{"compound": "alpha-NaNH2", "space_group": "Fddd", "method": "HSE", "high-frequency relative permittivity": 2.29, "index of refraction (n)": 1.51, "refractive index anisotropy (Δn)": 0.100, "below-gap reflectance": 0.042, "electronic polarisability [Å³ per formula unit]": 3.24}
{"compound": "Sr4V2O9", "space_group": "P-3c1", "method": "r²SCAN", "remark": "has imaginary modes", "high-frequency relative permittivity": 4.28, "index of refraction (n)": 2.07, "refractive index anisotropy (Δn)": 0.028, "below-gap reflectance": 0.121, "electronic polarisability [Å³ per formula unit]": 26.5, "largest ωLO among the polar modes [1/cm]": 743}
{"compound": "CsHoS2", "space_group": "P63/mmc", "method": "HSE", "high-frequency relative permittivity": 4.54, "index of refraction (n)": 2.13, "refractive index anisotropy (Δn)": 0.098, "below-gap reflectance": 0.131, "electronic polarisability [Å³ per formula unit]": 14.6}
{"compound": "SrCaZnN2", "space_group": "I4mm", "method": "r²SCAN", "high-frequency relative permittivity": 5.70, "ionic dielectric constant": 12.5, "index of refraction (n)": 2.39, "refractive index anisotropy (Δn)": 0.434, "below-gap reflectance": 0.168, "electronic polarisability [Å³ per formula unit]": 12.8}
{"compound": "BaMo2(P2O7)2", "space_group": "C2/c", "method": "HSE", "high-frequency relative permittivity": 2.96, "index of refraction (n)": 1.72, "refractive index anisotropy (Δn)": 0.030, "below-gap reflectance": 0.070, "electronic polarisability [Å³ per formula unit]": 26.3}
{"compound": "K4CaU3O12", "space_group": "Im-3m", "method": "r²SCAN", "remark": "has imaginary modes", "high-frequency relative permittivity": 4.12, "ionic dielectric constant": 10.4, "index of refraction (n)": 2.03, "refractive index anisotropy (Δn)": 0.000, "below-gap reflectance": 0.116, "electronic polarisability [Å³ per formula unit]": 38.8}
{"compound": "ZnMnSn2O6", "space_group": "R3", "method": "r2SCAN+U and HSE06", "high-frequency relative permittivity": 4.00, "ionic dielectric constant": 9.02, "index of refraction (n)": 2.00, "refractive index anisotropy (Δn)": 0.070, "below-gap reflectance": 0.111, "electronic polarisability [Å³ per formula unit]": 14.0}
{"compound": "rock-salt RbBr", "space_group": "Fm-3m", "method": "r2SCAN and r2SCAN+rVV10", "high-frequency relative permittivity": 2.45, "ionic dielectric constant": 2.08, "index of refraction (n)": 1.56, "refractive index anisotropy (Δn)": 0.000, "below-gap reflectance": 0.048, "electronic polarisability [Å³ per formula unit]": 6.23, "experiment": "electronic permittivity 2.33 (rock-salt, square of optical refractive index), refractive index 1.553 (single crystal, at 589 nm, 298 K)"}
{"compound": "La11Y5O24", "space_group": "C2", "method": "r²SCAN", "high-frequency relative permittivity": 3.95, "ionic dielectric constant": 12.2, "index of refraction (n)": 1.99, "refractive index anisotropy (Δn)": 0.003, "below-gap reflectance": 0.109, "electronic polarisability [Å³ per formula unit]": 81.8}
{"compound": "BaPd(SO4)2", "space_group": "C2/m", "method": "r²SCAN", "high-frequency relative permittivity": 2.88, "ionic dielectric constant": 3.80, "index of refraction (n)": 1.70, "refractive index anisotropy (Δn)": 0.278, "below-gap reflectance": 0.067, "electronic polarisability [Å³ per formula unit]": 17.3}
{"compound": "Cr2VSe4", "space_group": "C2/m", "method": "r2SCAN and HSE06", "high-frequency relative permittivity": 10.1, "ionic dielectric constant": 2.40, "index of refraction (n)": 3.18, "refractive index anisotropy (Δn)": 0.243, "below-gap reflectance": 0.272, "electronic polarisability [Å³ per formula unit]": 24.7}
{"compound": "Sr2BiIn3O8", "space_group": "R3m", "method": "r²SCAN", "high-frequency relative permittivity": 4.14, "ionic dielectric constant": 6.02, "index of refraction (n)": 2.03, "refractive index anisotropy (Δn)": 0.047, "below-gap reflectance": 0.116, "electronic polarisability [Å³ per formula unit]": 27.3}
{"compound": "Ba3Ga2ZrO8", "space_group": "P-3m1", "method": "HSE", "high-frequency relative permittivity": 3.68, "index of refraction (n)": 1.92, "refractive index anisotropy (Δn)": 0.065, "below-gap reflectance": 0.099, "electronic polarisability [Å³ per formula unit]": 24.7}
{"compound": "RbHSO4", "space_group": "P21/c", "method": "HSE", "high-frequency relative permittivity": 2.17, "index of refraction (n)": 1.47, "refractive index anisotropy (Δn)": 0.047, "below-gap reflectance": 0.037, "electronic polarisability [Å³ per formula unit]": 6.90, "experiment": "refractive index 1.473 (at 589 nm, only one index listed)"}
{"compound": "La3CuGeSe7", "space_group": "P63", "method": "HSE", "high-frequency relative permittivity": 7.50, "index of refraction (n)": 2.74, "refractive index anisotropy (Δn)": 0.033, "below-gap reflectance": 0.216, "electronic polarisability [Å³ per formula unit]": 50.0}
{"compound": "Ruddlesden-Popper SrLa2Al2O7", "method": "r²SCAN", "high-frequency relative permittivity": 4.06, "ionic dielectric constant": 18.0, "index of refraction (n)": 2.01, "refractive index anisotropy (Δn)": 0.000, "below-gap reflectance": 0.113, "electronic polarisability [Å³ per formula unit]": 17.5}
{"compound": "TaTeO5", "space_group": "P1", "method": "r²SCAN", "high-frequency relative permittivity": 5.14, "ionic dielectric constant": 26.1, "index of refraction (n)": 2.27, "refractive index anisotropy (Δn)": 0.246, "below-gap reflectance": 0.151, "electronic polarisability [Å³ per formula unit]": 12.0}
{"compound": "NaCaVO4", "space_group": "Cmcm", "method": "r²SCAN", "remark": "has imaginary modes", "high-frequency relative permittivity": 3.09, "index of refraction (n)": 1.76, "refractive index anisotropy (Δn)": 0.102, "below-gap reflectance": 0.075, "electronic polarisability [Å³ per formula unit]": 9.50, "largest ωLO among the polar modes [1/cm]": 949}
{"compound": "Ba2GaHP4O14", "space_group": "P-1", "method": "r²SCAN", "remark": "has imaginary modes", "high-frequency relative permittivity": 2.79, "index of refraction (n)": 1.67, "refractive index anisotropy (Δn)": 0.042, "below-gap reflectance": 0.063, "electronic polarisability [Å³ per formula unit]": 24.8, "largest ωLO among the polar modes [1/cm]": 1456}
{"compound": "A-type Pm2O3", "method": "HSE", "high-frequency relative permittivity": 4.11, "index of refraction (n)": 2.03, "refractive index anisotropy (Δn)": 0.038, "below-gap reflectance": 0.115, "electronic polarisability [Å³ per formula unit]": 9.15}
{"compound": "C7H14O2Cl2", "space_group": "P1", "method": "HSE", "high-frequency relative permittivity": 2.42, "index of refraction (n)": 1.56, "refractive index anisotropy (Δn)": 0.063, "below-gap reflectance": 0.047, "electronic polarisability [Å³ per formula unit]": 17.8}
{"compound": "Cd3BeTe4", "space_group": "P-43m", "method": "r2SCAN and r2SCAN+rVV10", "high-frequency relative permittivity": 7.42, "ionic dielectric constant": 2.83, "index of refraction (n)": 2.72, "refractive index anisotropy (Δn)": 0.000, "below-gap reflectance": 0.214, "electronic polarisability [Å³ per formula unit]": 40.6}
{"compound": "SeS", "space_group": "C2", "method": "r2SCAN and r2SCAN+rVV10", "high-frequency relative permittivity": 6.64, "ionic dielectric constant": 0.15, "index of refraction (n)": 2.58, "refractive index anisotropy (Δn)": 0.668, "below-gap reflectance": 0.194, "electronic polarisability [Å³ per formula unit]": 8.46}
{"compound": "Al2CS", "space_group": "I-42d", "method": "r²SCAN", "high-frequency relative permittivity": 6.02, "ionic dielectric constant": 3.90, "index of refraction (n)": 2.45, "refractive index anisotropy (Δn)": 0.064, "below-gap reflectance": 0.177, "electronic polarisability [Å³ per formula unit]": 9.10}